With r2SCAN, we obtain for BaCdAsF [P4/nmm] (+1.5% uniaxial strain along [001], other dimensions held) a theoretical band-gap energy of 1.36 eV.

Calculations on Ge₂Si₃ [Imma] with LDA yield a theoretical band-gap energy of 0.33 eV.

With r2SCAN+D3(BJ), we obtain for CClAs [I4mm] a theoretical band-gap energy of 3.08 eV.

Calculations on Rb2HgSe2 [C2/m] with HSE06 yield a theoretical band-gap energy of 2.39 eV.

With TM, we obtain for ZrNiGeAs [P4/nmm] a theoretical band-gap energy of 0.00 eV.

Calculations on aluminate sodalite Al₆Sr₄O₁₂S with mBJ yield a theoretical band-gap energy of 5.81 eV.

Calculations on HfSc₅N₆ [C2/m] with MS-B86bl yield a theoretical band-gap energy of 0.00 eV.

With r2SCANh, we obtain for TlBa₂SbO₆ [Fm3̄m] (-4.5% equibiaxial strain in (001), other strain components zero) a theoretical band-gap energy of 1.81 eV.

With HSE06, we obtain for TiZrHf₂O₈ [C2/m] ((001) in-plane biaxial strain of +0.5%) a theoretical band-gap energy of 4.15 eV.

Calculations on AlPtCoTi [Pmma] (uniaxial [010] strain of +0.75%) with PBEsol yield a theoretical band-gap energy of 0.00 eV.

With HSEsol, we obtain for RuPbO₃ [P2₁/m] a theoretical band-gap energy of 1.16 eV.

With HSE12s+SOC, we obtain for Zn2GaMg [Pmma] (-1% uniaxial strain along [001]) a theoretical band-gap energy of 0.00 eV.

Calculations on VGaO₄ [C2/m] (fixed GaNbO₄ cell) with HSE06 yield a theoretical band-gap energy of 3.49 eV.

With HSE06, we obtain for In₂F₃ [C2/m] (+1.5% equibiaxial strain in (001), other strain components zero) a theoretical band-gap energy of 2.17 eV.

Calculations on Sr6ZnIn [Cmmm] with HSEsol yield a theoretical band-gap energy of 0.00 eV.

Calculations on C₁₈H₁₀Br₂N₂O₄ [P2₁/c] (under 2 GPa) with r2SCAN+rVV10 (remark: doubtful: the cell's symmetry or starting geometry may have kept it from a lower structure) yield a theoretical band-gap energy of 0.00 eV.

Calculations on Mo₃S₂Te₄ [P3m1] (under 1.5 GPa) with HSE06+D3(BJ) yield a theoretical band-gap energy of 0.00 eV.

Calculations on TiHf₃O₈ [Cmmm] with evGW0@r2SCAN yield a theoretical band-gap energy of 3.62 eV.

With r2SCAN+SOC, we obtain for Sc2Rh4Ag2B [I4/mmm] a theoretical band-gap energy of 0.00 eV.

With mBEEF, we obtain for SnIn₇Cu₄Ni₂ [Pm] a theoretical band-gap energy of 0.00 eV.

Calculations on Ag2ZnSiTe4 [I-42m] with HSE06 yield a theoretical band-gap energy of 0.92 eV.

With PBEsol+DMFT, we obtain for MnIr₅Ti₂ [Amm2] a theoretical band-gap energy of 0.00 eV.

Calculations on B₂S₂O₉ [C2] (under 6 GPa) with DD-RSH-CAM yield a theoretical band-gap energy of 12.38 eV.

Calculations on Pb2SrCaS4 [P2/m] with GW (G0W0 from HSE06) yield a theoretical band-gap energy of 2.71 eV.